Calculated properties

We ran harmonic transition-state theory on rev-vdW-DF2 on the reaction Co(CH2CHCH2)(CO)3* → Co(CH2CHCH2)(CO)2* + CO* on Si-terminated CoSi2(111) precovered with 6.1 Co per nm² (1.49 nm² cell) (remark: this method missed its lab check on clean surfaces' barriers; the barrier may be far too high, as the path may not begin at the reactant's lowest pose; may be too fast, as any rise to the separated fragments isn't counted) and found that its log10 of the reaction probability per incident gas molecule at 300 °C is 0.0.
We ran r2SCAN on r2SCAN+rVV10 geometries on an O atom (bonded to C, and to Ti of the surface) of intact adsorbed HCHO on bare TiN(100) (coverage 0.86 per nm²) and found that its ground-state partial charge on O from Bader analysis is -1.09 e, its O Bader charge (core-hole state, incl. hole charge) is -0.71 e and its screening electrons gained by the adsorbate with the core hole (Bader count, which overstates charge transfer) is 0.62.
We ran r2SCAN on rock salt AlN with Be on 8.33% of the cation sites and Si on 8.33% of the cation sites (stress-free, one quasi-random Al40Be4Si4N48 cell) (remark: the same calculation in HSE06 missed its lab check) and found that its calculated band gap (counting any defect levels) is 4.59 eV.
When Si-O scission by H3PO4(aq) in Si(OH)3-OAl(OH)2(H2O) (Al silicate cluster) (associative pathway, 3 additional explicit waters, etchant concentration 1 mol/L) is calculated with LC-ωPBE-D3(BJ)/SMD//B3LYP-D4 (remark: this method missed its lab check; the metal has fewer neighbors than in many solids, so may react far more easily than its film; the metal may hold too few waters; forms with a further bridge, which can be much lower, were left out), the Δ‡G at 25 °C (greatest increase from the reactants or any preceding local minimum) is 64.5 kJ/mol and the log10 of the Eyring rate constant per bond (s⁻¹) at 25 °C and 1 M etchant is 1.5.
We ran LC-ωPBE-D3(BJ)/SMD//B3LYP-D4 on the wet-etch step in which H3PO4 in water breaks the Ga-P bond of the GaP cluster model Ga(OH)2(H2O)-PH2 (extra explicit waters: 4, etchant: 1 M, path: new group binds to the metal first) (remark: this method missed its lab check; in ωB97M-V/SMD it lies below a neighboring minimum, so is no barrier from that side; includes the metal's uptake of water; the metal may hold too few waters) and found that its Gibbs energy ΔG of the Ga–P bond-breaking transition state TS3 at 25 °C referenced to infinitely separated reactants is -24.5 kJ/mol.
When self-trapped holes (a peroxide at charge +2) in amorphous Ga-Zn oxide (Ga:Zn = 1:2) (on atoms within a few Å of an O at the valence-band top, original O–Zn bond lengths 1.94, 1.95, 1.99, 2.04 Å, E_F at the conduction band bottom, relative to the defect-free film) is calculated with r2SCAN (remark: a learned potential made the glass; not checked against measurements, and a related check on crystals missed; a single hole may be bound too weakly; one site in one model; the holes would rather be in the valence band), the defect formation energy, q = +1 is 1.76 eV.
When the band of the O-H stretch of OH bonded to Si (one mode per cell) at the reacting site after the step O-H* + SiH2I2 → O-SiH2I* + HI on low-cristobalite SiO2(101) (single-silanol coverage: 4.9 nm⁻²) (A_cell = 1.6 nm²) is calculated with PBEsol (remark: not checked against measurements; the product may have lower forms; rough, from few k-points), the infrared intensity per cell, sum of the two in-plane polarizations is 1.8 km/mol.
We ran G0W0@ωB97X-D3(BJ)//ωB97X-D3(BJ) on gaseous GaCl2(PH3) (name: dichloro(phosphine)gallium) (remark: not checked against measurements) and found that its electron binding energy of occupied level 7, numbered downward from the highest with degenerate levels taken together is 12.3 eV, its electron binding energy of occupied level 8, numbered downward from the highest with degenerate levels taken together is 12.4 eV, its electron binding energy of occupied level 9, numbered downward from the highest with degenerate levels taken together is 12.6 eV, its electron binding energy of occupied level 10, numbered downward from the highest with degenerate levels taken together is 15.0 eV, its electron binding energy of occupied level 11, numbered downward from the highest with degenerate levels taken together is 15.3 eV and its electron binding energy of occupied level 12, numbered downward from the highest with degenerate levels taken together is 15.4 eV.
When Nb on Si's site in zinc-blende SiGe (space group F-43m) (an ordered alloy, charge 0, spin 1/2, about D2d symmetry, nucleus: Si with 4 Ge at 2.39 to 2.40 Å, 3.97 Å from the atom with the most spin, mean of 8 alike) is calculated with HSE06 (remark: the isotropic part lacks core polarization), the eigenvalue of A(²⁹Si) closest to zero is -24.1 MHz, the ²⁹Si hyperfine parameter A_2 (principal values ordered by magnitude) is -24.2 MHz and the largest-magnitude principal component of A(²⁹Si) is -27.5 MHz.
When N2 adsorbed on the (111) face of iridium with an existing adlayer of 1.9 EtCp/nm² (lateral cell area: 1.61 nm²) is calculated with RPBE//rev-vdW-DF2 (remark: the same calculation in rev-vdW-DF2 missed its lab check on clean surfaces; the clean surface's cell may differ in width), the coverage-induced change in adsorption energy from the clean surface (positive if weaker) is 0.40 eV.
We ran rev-vdW-DF2 on the reaction PH2* → PH* + H* on Al-terminated Ni2Al3(10-11) (remark: not checked against measurements) and found that its reaction energy relative to isolated adsorbed species, without coadsorbate interactions is -0.41 eV.
When an O atom (bonded to 3 In; 3.65 Å from the defect) at an O vacancy with one H 2.9 Å away (charge -1; as H on metal; the missing O was bonded to 1 In and 2 Ga; the metals nearest to the vacant site are Ga at 1.4 Å, Ga at 1.6 Å, In at 2.2 Å, Ga at 2.8 Å and Ga at 3.5 Å) in amorphous In-Ga-Zn oxide (In:Ga:Zn = 2:3:1) is calculated with r2SCAN (remark: such values missed their lab check; a learned potential made the glass; metals trap two of the electrons, and in HSE06 such forms are almost never as stable as charge +1), the ¹⁷O C_Q is 5.60 MHz and the quadrupolar asymmetry parameter η_Q is 0.09.